crystal	symmetry	functional	average DOS within approximately ±0.4 eV of the Fermi level [states/eV per atom]
FeB-type TiB	-	optB88-vdW	0.536
Mg<sub>2</sub>CdAg<sub>3</sub>	P-3m1	PBEsol	0.276